Crystal & Case & Theory & Remark & Result \\
\hline
amorphous phase of In-Ga-Zn-O with 1:3:6 cation stoichiometry & Ga atom (neighbours O at 1.80, 1.83 and 1.85 Å; H at 1.66 Å; nearest metal Zn at 3.09 Å; 1.66 Å from the defect) at an O vacancy holding two H (charge 0; as two H on metals; the missing O was bonded to 1 In, 1 Ga and 2 Zn; nearest metals Ga at 1.8 Å, Zn at 1.8 Å, Zn at 2.5 Å, In at 2.9 Å and Zn at 3.5 Å) & LAK on r2SCAN geometries & such values missed their lab check; a learned potential made the glass; includes a lasting rearrangement of the glass & quadrupole interaction constant C_Q of the ⁷¹Ga nucleus 17.1 MHz; quadrupolar asymmetry parameter η$_{Q}$ 0.55 \\
non-crystalline In-Ga oxide of metal composition In:Ga = 1:1 & Ga atom (bonded to 4 O; 3.14 Å from the defect) at an O vacancy (charge 0; the missing O was bonded to 2 In and 1 Ga; nearest metals Ga at 1.5 Å, In at 1.7 Å, In at 2.7 Å, Ga at 3.1 Å and Ga at 3.2 Å) & HSE06 on r2SCAN geometries & such values missed their lab check; a learned potential made the glass & quadrupole interaction constant C_Q of the ⁷¹Ga nucleus 11.8 MHz \\
InGaZnO$_{4}$ (amorphous, quench rate = 3 K/ps) & Ga atom (bonded to 4 O; 3.63 Å from the defect) at interstitial H (charge -1; as H on metal; nearest metals Zn at 1.6 Å, In at 1.8 Å, In at 3.4 Å, In at 3.4 Å and Zn at 3.4 Å) & HSE06 on r2SCAN geometries & such values missed their lab check; a learned potential made the glass; usually not the lowest form at this charge; includes a lasting rearrangement of the glass & quadrupole interaction constant C_Q of the ⁷¹Ga nucleus 23.4 MHz \\
amorphous In-Ga oxide (In:Ga = 1:5) & Ga atom (bonded to 5 O; 3.76 Å from the defect) at interstitial H (charge -1; as H on metal; nearest metals Ga at 1.6 Å, Ga at 2.6 Å, Ga at 3.1 Å, Ga at 3.2 Å and Ga at 3.3 Å) & LAK on r2SCAN geometries & such values missed their lab check; a learned potential made the glass; usually not the lowest form at this charge & quadrupole interaction constant C_Q of the ⁷¹Ga nucleus 18.6 MHz \\
amorphous phase of In-Ga-Zn-O with 10:1:1 cation stoichiometry & Ga atom (bonded to 5 O at 1.89 to 2.04 Å), pristine structure from quench run 3 & LAK on r2SCAN geometries & such values missed their lab check; a learned potential made the glass & quadrupole interaction constant C_Q of the ⁷¹Ga nucleus -9.1 MHz \\
amorphous phase of In-Ga-Zn-O with 2:3:1 cation stoichiometry & Ga atom (bonded to 4 O; to 5 O without the defect; 2.49 Å from the defect) at an O vacancy (charge 0; the missing O was bonded to 1 In and 2 Ga; nearest metals In at 1.4 Å, Ga at 2.0 Å, Ga at 2.5 Å, Zn at 3.5 Å and Ga at 3.5 Å) & HSE06 on r2SCAN geometries & such values missed their lab check; a learned potential made the glass & quadrupole interaction constant C_Q of the ⁷¹Ga nucleus -13.4 MHz \\
amorphous phase of In-Ga-Zn-O with 1:3:2 cation stoichiometry & Ga atom (bonded to 5 O; 3.46 Å from the defect) at interstitial H (charge -1; as a hydroxyl; nearest metals Zn at 2.3 Å, Ga at 2.4 Å, Ga at 2.4 Å, In at 2.8 Å and In at 3.2 Å) & HSE06 on r2SCAN geometries & such values missed their lab check; a learned potential made the glass; metals trap two of the electrons, and in HSE06 such forms are almost never as stable as charge +1; includes a lasting rearrangement of the glass & quadrupole interaction constant C_Q of the ⁷¹Ga nucleus 10.1 MHz \\
amorphous phase of In-Ga-Zn-O with 2:2:1 cation stoichiometry & Ga atom (bonded to 5 O at 1.87 to 1.98 Å), pristine structure from quench run 8 & r2SCAN & such values missed their lab check; a learned potential made the glass & quadrupole interaction constant C_Q of the ⁷¹Ga nucleus 5.9 MHz; quadrupolar asymmetry parameter η$_{Q}$ 0.40 \\